DFT results

Q: What does r2SCAN meta-GGA give for Ba<sub>4</sub>Mg(CN<sub>2</sub>)<sub>4</sub>F<sub>2</sub> (space group I-4)?
A: The G is 9 GPa and the tensile modulus is 26 GPa.

Q: What does r2SCAN meta-GGA give for Cr2Rh3 (space group I4/mmm)?
A: The largest atomic magnetic moment is 2.74 μ_B, the saturation magnetization is 0.00 T, the Fermi-level spin polarization magnitude is 0.00 % and the E(lowest non-FM order) − E(FM) is -235 meV per magnetic atom.

Task: estimate the r2SCAN meta-GGA result for Nb2GaC MAX phase (space group P63/mmc).
Answer: V/N 14 Å³/atom

Q: What does r2SCAN meta-GGA give for ZrTi<sub>2</sub>O (space group Cmmm)?
A: The incompressibility is 152 GPa.

Task: estimate the r2SCAN meta-GGA result for Y<sub>4</sub>Co (space group Fdd2).
Answer: formation energy per atom 0.0 eV/atom

Task: estimate the DD-RSH-CAM result for Sc<sub>2</sub>TiO<sub>5</sub> (space group Cmcm).
Answer: computed minimum direct energy gap less the fundamental gap with the dielectric-dependent range-separated hybrid DD-RSH-CAM 0.07 eV

Q: What does r2SCAN meta-GGA give for the (01-15) surface of Ni3Ir2 (space group R-3m)?
A: The work function Φ is 5.2 eV.

Q: What does r2SCAN meta-GGA give for the (111) surface of ZrRhBi (space group F-43m) (remark: may be polar)?
A: The γ<sub>surf</sub> is 1.7 J/m2.

Q: What does r2SCAN meta-GGA give for Mg3Si2O5(OH)4 (space group P31m)?
A: The computed minimum vertical gap between the valence and conduction bands is 5.08 eV.

Q: What does r²SCAN+rVV10 give for Hg3CdTe4 (space group P-43m)?
A: The theoretical density is 7.32 g/cm³, the energy relative to competing phases is 4 meV atom⁻¹ and the energy of cohesion is 1.94 eV/atom.

Task: estimate the r²SCAN+rVV10 result for Gd<sub>2</sub>CdSe<sub>4</sub> (space group Fd-3m).
Answer: V/N 29 Å³/atom

Q: What does r²SCAN+rVV10 give for the (01-15) surface of BiInO<sub>2</sub> (space group R-3m)?
A: The γ<sub>surf</sub> is 0.9 J/m2.

Q: What does r2SCAN meta-GGA give for Zr5NbC6 (space group C2/m)?
A: The net magnetization is 0.0 μB/atom.

Task: estimate the r2SCAN meta-GGA result for LaBi3Ni4O12 (space group P1) (remark: the magnetic order is undecided).
Answer: net magnetization 0.2 μB/atom

Q: What does r2SCAN meta-GGA give for La<sub>4</sub>Au<sub>2</sub>O (space group I4/mmm)?
A: The V/N is 27 Å³/atom.

Task: estimate the r2SCAN meta-GGA result for the (310) surface of spinel MgCr<sub>2</sub>O<sub>4</sub> (remark: may be polar).
Answer: γ<sub>surf</sub> 2.0 J/m2